## Sc2InAlN4 (P2/m), +5.4% shear strain between [100] and [010]
SevenNet-l3i5 (machine-learned potential) results
energy relative to the unstrained cell: 9.632 meV/atom
shear stress: 5.107 GPa

## Sr2AsH (P4/mmm, #123), -1% equibiaxial strain in (001)
PET-OMAD-S (machine-learned potential) results
volume: 25.0 Å³/atom

## silver aluminate (I4mm, #107), under 8 GPa
r²SCAN+rVV10 results
density of states within about 0.2 eV of the Fermi level: 0.188 states/eV per atom
mean Fermi velocity: 3.278 10⁵ m/s

## AuLiGa (F-43m)
DFT-PBEsol results
bulk modulus: 64 GPa

## LaYTaNbO8 (P2, #3)
MACE-MPA-0 (machine-learned potential) results
shear modulus (Hill average): 56.80 GPa
Young's modulus (Hill average): 148.9 GPa
Poisson's ratio (Hill average): 0.311
longitudinal speed of sound in a polycrystal: 5.648 km/s
transverse speed of sound in a polycrystal: 2.960 km/s
elastic Debye temperature: 414.6 K

## SrAl6ZrO12 (C2), -2% biaxial strain in the (100) plane
DFT-PBE results
mean electron effective mass: 2.35 m_e

## Sc2V (P-6m2)
SevenNet-0 (machine-learned potential) results
elastic constant C44: 10.72 GPa
Poisson's ratio (Hill average): 0.379
longitudinal speed of sound in a polycrystal: 4.514 km/s
transverse speed of sound in a polycrystal: 1.990 km/s
elastic Debye temperature: 245.0 K

## Sr4SbNbO8 (C2/m)
DFT-PBE results
formation energy: -2.47 eV/atom

## CdZn2O3 (Imm2, #44), +2% equibiaxial strain in (001)
DFT-PBEsol results
energy relative to the unstrained cell: 2.285 meV/atom
mean in-plane stress, positive in tension: 1.361 GPa

## ScGaAl4N6 (Cm, #8)
DFT-PBE results
remark: doubtful
hole mass (harmonic mean over directions): 2.181 m_e

## orthorhombic gadolinium scandate, -1% equibiaxial strain in (001)
DFT-PBE results
largest spin moment on one atom: 6.775 μB
energy relative to the unstrained cell: 2.514 meV/atom
mean in-plane stress, positive in tension: -2.939 GPa

## Fe2CoPd (P4/mmm, #123), same cell size and shape as Fe2CoNi
PET-OMat-S (machine-learned potential) results
lowest optical phonon at the zone centre (negative if imaginary): 179.8 cm⁻¹

## RbKCu2O4 (Amm2, #38), -0.8% equibiaxial strain in (001)
DFT-PBEsol results
calculated smallest direct gap: 1.240 eV

## Cd6S3Se2Te (P31m), +1.5% uniaxial strain along [1-100]
PBE0@PBE results
calculated smallest direct gap: 1.977 eV

## B5N3As2 (Imm2)
PET-OMat-S (machine-learned potential) results
volume: 8.7 Å³/atom

## vanadium disulfide, free-standing 2D crystal, same cell size and shape as SnS2
optB88-vdW results
work function: 6.28 eV

## Au2GeS3 (Fdd2)
DFT-PBEsol results
density: 7.261 g/cm³
mean distance to the nearest neighbour: 2.306 Å
lattice constant a: 7.758 Å
lattice constant b: 24.29 Å
lattice constant c: 10.93 Å
shortest distance from Au to another atom: 2.303 Å

## PtPdNi2 (C2/m, #12)
WC results
net magnetic moment: 0.52 μB/atom

## Ge2SbGaTe5 (P3m1, #156), -1.5% equibiaxial strain in (0001)
LDA+SOC results
density of states within about 0.2 eV of the Fermi level: 0.363 states/eV per atom

## CdHg5Te6 (C2, #5)
r²SCAN+D4 results
remark: doubtful: it includes the strain energy of another functional's geometry
formation energy: -0.19 eV/atom

## PtPdSi2 (Pmn21, #31)
DFT-PBEsol results
volume: 14.8 Å³/atom

## Al4AsSb3 (R3m, #160)
DFT-PBE results
remark: doubtful: it includes the strain energy of another functional's geometry
formation energy: -0.22 eV/atom

## Ba3ZrHf2O9 (P4/mmm, #123), ε_[001] = -1.5%, uniaxial
PET-MAD-S 1.6+D3(BJ) (machine-learned potential) results
volume: 14.4 Å³/atom

## fluorite-type SrCl2 (Fm-3m), +2.25% shear strain between [110] and [001]
DFT-PBE results
remark: without LO-TO splitting
highest zone-center phonon frequency: 173 cm-1